GaAlBSb$_3$ [Cm, monoclinic] / PBEsol (remark: without LO-TO splitting) / highest zone-center phonon: 544 cm-1